DFT results

r²SCAN gives Al3Sc (Pm-3m) (L12 structure, in biaxial tension in (110), equal strains in the plane, free along its normal) a stiffness of the softest long-wavelength acoustic mode at 8% biaxial strain of 37.3 GPa and a stiffness of the softest long-wavelength acoustic mode at 12% biaxial strain of 15.9 GPa. r2SCAN+rVV10//rev-vdW-DF2 gives the reaction I2* → 2 I* on Mo/Si-terminated tetragonal MoSi2(110) (remark: the same calculation in rev-vdW-DF2 missed its lab check; no saddle, as the path falls straight to the products; a reactant or product has no intact minimum) a highest energy on the proposed pathway, relative to the vapor-phase reactant of -1.65 eV. GGA-PBEsol predicts that one Nb atom adsorbed on the bare (0001) surface of α-Al₂O₃ (no chemical reaction with the support) (remark: the same calculation in r2SCAN+rVV10 missed its lab check; the program warned about an electronic state) has an E_bind vs. free atom (> 0 if bound) of 3.50 eV. r2SCAN+rVV10 gives a surface Ti atom (bonded to 5 O, and to Cl of the adsorbate; 0.7 Å below the adsorbate-free surface's top heavy atom; one of 2 alike) beside intact adsorbed AlCl3 on clean anatase TiO₂(101) (adsorption density 0.86 nm⁻²) a min. Ti-O bond distance of 1.82 angstrom, a longest Ti–O bond length of 2.07 angstrom and a distance from surface Ti to the bonded Cl atom of the adsorbate of 2.68 angstrom. r²SCAN gives a Zn atom (bonded to 5 O; to 4 O without the defect; 2.34 Å from the defect) at interstitial H (charge -1; as a hydroxyl; nearest metals Zn at 2.3 Å, Zn at 2.4 Å, Zn at 2.5 Å, Zn at 2.6 Å and In at 2.8 Å) in amorphous multicomponent oxide with In, Ga and Zn cations in a mole ratio of 2:1:3 (remark: not checked against measurements; a learned potential made the glass; metals trap two of the electrons, and in HSE06 such forms are almost never as stable as charge +1; includes a lasting rearrangement of the glass; without the cell's charged background, about 0.2 eV higher per unit of positive charge; with the core hole its sign may differ) an initial-state Zn 1s binding energy relative to the average for zinc in the defect-free film of -0.35 eV and an initial-state contribution to the Zn 1s binding energy shift, referenced to the same atom with no defect present of -0.55 eV. r2SCAN+rVV10 gives the band of the bend of SiH bonded to Ge (one mode per cell) at the reacting site after the step SiH3* → SiH* + H2(g) (at two bonded surface atoms (Ge-SiH3 and Ge-H)) on Ge(110) surface with all other sites capped by H (A_cell = 1.4 nm²) (remark: not checked against measurements; the product may have lower forms) an IR band intensity per simulation cell (electric field along the surface normal) of 0.2 km/mol. HSE predicts that an In vacancy with added 2 H near the interface of amorphous Al2O3 on bixbyite In2O3(001) (3.7 Å into the bixbyite In2O3 from interface 1) (remark: one site in one model; this method missed its lab check) has an isotropic hyperfine coupling constant A_iso of the 17O nucleus with the most spin density, charge state 0 of -45.8 MHz. transition-state theory on r2SCAN+rVV10 gives the reaction W-O + HF → W-F + H-O of one molecule with one W-O bond in amorphous WO3 (at one 1.93 Å bond picked as typical, with the attacked W bonded to 6 O, and the leaving O to 2 W at an angle of 109° to the bond) (remark: not checked against measurements; a learned potential made the glass; its cells are open ones, with large voids; the attacked bond doesn't fully break; no tunnelling or back reaction) a log₁₀(k0/s⁻¹) at 25 °C, with the zero-point term absorbed into the prefactor k0 of 12.8, a log₁₀(k0/s⁻¹) at 400 °C, with the zero-point term absorbed into the prefactor k0 of 12.0 and a log₁₀(k0/s⁻¹) at 900 °C, with the zero-point term absorbed into the prefactor k0 of 11.8. LAK on r2SCAN geometries gives an O atom (bonded to 2 In and 1 Zn; 2.91 Å from the defect) at an O vacancy (charge +2; the missing O was bonded to 3 In and 1 Zn; nearest metals In at 2.2 Å, In at 2.4 Å, Zn at 2.7 Å, In at 2.7 Å and Zn at 2.9 Å) in amorphous multicomponent oxide with In, Ga and Zn cations in a mole ratio of 3:1:1 (remark: such values missed their lab check; a learned potential made the glass) a NQCC C_Q for ¹⁷O of 5.14 MHz. PBEsol on r2SCAN geometries gives vacancy-mediated migration of palladium in orthorhombic iridium monosilicide (Pnma, No. 62) (substitutional on the Ir site, paired with an Ir vacancy, b < a < c setting) (remark: not checked against measurements) an Eb(solute–vacancy), with Eb > 0 for attraction of 0.03 eV. harmonic transition-state theory on RPBE//rev-vdW-DF2 gives the reaction Rh(hfac)(CO)2* → Rh(CO)2* + hfac* on Rh(111) precovered with 4.5 C2H5 per nm² (1.57 nm² cell, hfac: hexafluoroacetylacetonate) (remark: may be too fast, as any rise to the separated fragments isn't counted; the reactant is unbound in this method, so this means little) a log10 of the forward rate coefficient in s⁻¹ at 200 °C of -21.8, a log10 of the forward rate coefficient in s⁻¹ at 300 °C of -16.0 and a log10 of the forward rate coefficient in s⁻¹ at 400 °C of -11.9. LAK on r2SCAN geometries gives Al-site-doped AlAs (F-43m) with 3.4×10²⁰ Cd atoms per cm³ (1.56% of that sublattice) (neutral dopants on a regular lattice, r2SCAN cell of the dopant-free crystal, SOC off) (remark: not checked against measurements; its carriers are neither clearly free nor bound) a change in CBM energy due to doping, with the host atom cores as reference of 0.025 eV, a spectral weight retained by the conduction band edge of 99 % and a cadmium character of the conduction band edge of 0.6 %. DD-RSH-CAM gives a boron interstitial defect (Bᵢ) in tetragonal ordered Mg₀.₅Zn₀.₅Se (P4̄m2, No. 115) (ordered alloy) (remark: a lower state may be missing; this method missed its lab check on levels) a zero-phonon line for hole capture in charge state 0 of 2.66 eV, a Franck–Condon relaxation energy on hole trapping by the 0 charge state of 1.13 eV, a peak photon energy emitted if hole capture by the 0 charge state is radiative of 1.53 eV and a PL FWHM (300 K, hole capture, initial charge 0) of 0.61 eV. r²SCAN gives a Zn atom (bonded to 3 O and 1 H; to 4 O without the defect; 1.67 Å from the defect) at an O vacancy holding one H (charge +1; as H on metal; the missing O was bonded to 2 Ga and 1 Zn; nearest metals Ga at 1.5 Å, Ga at 2.1 Å, Zn at 2.3 Å, Ga at 3.3 Å and Ga at 3.4 Å) in amorphous Ga-Zn oxide (Ga:Zn = 1:1) (remark: such values missed their lab check; a learned potential made the glass) a ⁶⁷Zn quadrupole coupling constant (C_Q) of -23.6 MHz and a ηQ of 0.63. r2SCAN on r2SCAN+rVV10 geometries gives a P atom (bonded to 3 H, and to Si of the surface) of intact adsorbed PH3 on pristine β-Si₃N₄(101̄0) (adsorption density 0.76 nm⁻²) a Bader charge on P in the ground state of 1.36 e, a P Bader charge (core-hole state, incl. hole charge) of 0.11 e and a Bader electron gain ΔN of the adsorbate in response to core ionization (overestimates the transferred charge) of 0.28. ωB97M-V with measured sublimation enthalpies gives the reaction Pt(CH3)3Cp(g) + 2 CH3CH2OH(g) → Pt(s) + CpH(g) + 2 CH3CHO(g) + 3 CH4(g) (remark: this method missed its lab check) an enthalpy change of the reaction at 298 K of -2.26 eV.